Computed values

PBE+D3(BJ) gives trigonal ordered SnSSe0.75Te0.25 (space group P3m1, #156) a DOS near E_F (about ±0.4 eV) of 0.161 states/eV per atom.
WC gives CsCl-type MgY (starting from the Pmma phase) a DOS near E_F (about ±0.4 eV) of 1.047 states/eV per atom.